DFT results

crystal & symmetry & functional & average volume per atom [Å3/atom] \\
\hline
Au2InGa3 & P-4m2, tetragonal & r2SCAN & 20.2 \\
SrTeSe2 & Cmc21, orthorhombic & r²SCAN+rVV10 & 31.3 \\
Na2HgPdF6 & P1, triclinic & r2SCAN & 14.5 \\
YPtAl3 & P21/m & r2SCAN & 18.8 \\